First-principles data

compound, space group, case, method, result
YGaAl2N4, Pmm2, +1.2% uniaxial strain along [010], PBEsol, ΔE vs. the undeformed cell 0.622 meV/atom; applied uniaxial stress (σ > 0 for tension) 1.339 GPa
ordered Hg0.25Zn0.75S, Cm, pressurized to 0.5 GPa, r²SCANh, computed energy band gap 2.2 eV